compound; space group; system; method; electron affinity (EA) [eV]
LiYW2O8; P2/c; (010) surface, ending in 4 O over Y, from the bulk band edges; r²SCAN; 3.77